monoclinic VCsB₂O₆ in Cc, no. 9
functional: DFT (r2SCAN)
ΔHf: -2.55 eV per atom

monoclinic AlSb₂S₄Cl in C2/m, no. 12
functional: r2SCAN+rVV10
ΔHf: -0.74 eV per atom

trigonal Zn₉Mo in P-3m1, no. 164
functional: DFT (r2SCAN)
ΔHf: 0.00 eV per atom

BaBePb3 in Pm-3m
functional: DFT (r2SCAN)
ΔHf: -0.07 eV per atom

tetragonal CuBSe₂ in P-4m2, no. 115
functional: hybrid DFT (HSE06)
ΔHf: -0.13 eV per atom

orthorhombic BiSm₃O₇ in Amm2, no. 38
functional: DFT (r2SCAN)
ΔHf: -2.90 eV per atom

tetragonal BeLi₂SiS₄ in I-42m, no. 121
functional: DFT (r2SCAN)
ΔHf: -1.17 eV per atom

trigonal In₂ZnIr₃ in P-3m1, no. 164
functional: DFT (PBEsol)
ΔHf: -0.07 eV per atom

CsW4S8 in P-1
functional: DFT (r2SCAN)
ΔHf: -0.93 eV per atom

tetragonal BAsS₄ in I-4, no. 82
functional: DFT (PBEsol)
ΔHf: -0.17 eV per atom

cubic Ru₃ScC in Pm-3m, no. 221
functional: DFT (PBEsol)
ΔHf: -0.29 eV per atom

monoclinic Li₃C in C2/m, no. 12
functional: DFT (r2SCAN)
ΔHf: 0.05 eV per atom

tetragonal AuAg₃I₄ in P-42m, no. 111
functional: r2SCAN+D4
ΔHf: -0.18 eV per atom

K2PdCl6 in Fm-3m
functional: hybrid DFT (HSE06)
ΔHf: -1.25 eV per atom
lab value: formation enthalpy = -277 kcal/mol

tetragonal YTe₅ in P4/nmm, no. 129
functional: DFT (PBE)
ΔHf: -0.58 eV per atom

tetragonal Sn₂AlCuP₄ in I-4, no. 82
functional: r2SCAN+rVV10
ΔHf: -0.27 eV per atom

orthorhombic AcTeBr in Pmmn, no. 59
functional: r2SCAN+D4
ΔHf: -2.00 eV per atom

triclinic La₂C₂I in P-1, no. 2
functional: DFT (r2SCAN)
ΔHf: -0.87 eV per atom

hexagonal SnInNa₂ in P-6m2, no. 187
functional: r2SCAN+rVV10
ΔHf: -0.18 eV per atom

rhombohedral InRb₃N₂ in R-3m, no. 166
functional: DFT (PBE)
ΔHf: 0.34 eV per atom

trigonal CaSbI₂ in P-3m1, no. 164
functional: rev-vdW-DF2
ΔHf: -1.20 eV per atom

LiSc(CN2)2 in C2/m
functional: r2SCAN+D4
ΔHf: -0.88 eV per atom

Lu2NbRuOs2 in P4/mmm
functional: DFT (r2SCAN)
ΔHf: -0.43 eV per atom

hexagonal Ta₂LuB₆ in P6/mmm, no. 191
functional: DFT (r2SCAN)
ΔHf: -0.81 eV per atom

LiOH in P4/nmm
functional: DFT (r2SCAN)
ΔHf: -1.64 eV per atom
lab value: formation enthalpy = -484.93 kJ/mol, or -1.6753 eV/atom (298.15 K)

rhombohedral PtBi₂Se₂ in R-3m, no. 166
functional: r2SCAN+D3
ΔHf: -0.15 eV per atom

Rb2Al2O(BO3)2 in P-31c
functional: DFT (r2SCAN)
ΔHf: -2.80 eV per atom

tetragonal BeIr₂LuB in P4/mmm, no. 123
functional: DFT (r2SCAN)
ΔHf: -0.77 eV per atom

monoclinic HfCl₂F₂ in P2/c, no. 13
functional: rev-vdW-DF2
ΔHf: -2.86 eV per atom

monoclinic Y₄C₂I₅ in C2/m, no. 12
functional: r2SCAN+rVV10
ΔHf: -1.26 eV per atom

monoclinic BaSnBO₃F in Pm, no. 6
functional: r2SCAN+rVV10
ΔHf: -2.65 eV per atom

cubic Cu₄TiLi in F-43m, no. 216
functional: DFT (r2SCAN)
ΔHf: 0.01 eV per atom